First-principles data

Mg2ZnO3 (space group P-3m1, trigonal), -1% uniaxial deformation along [0001]
functional: DFT-HSE06
calculated minimum direct energy gap: 5.133 eV

HgGe2Br6 (space group P-3m1)
functional: DFT-HSE06
calculated minimum direct energy gap: 2.609 eV

Li2PNbS6 (space group R3)
functional: PBE0@PBE
calculated minimum direct energy gap: 2.318 eV

SnSb2Te4, atomically thin sheet, +3% in-plane uniaxial strain perpendicular to the shortest lattice vector
functional: PBE0@PBE
calculated minimum direct energy gap: 1.341 eV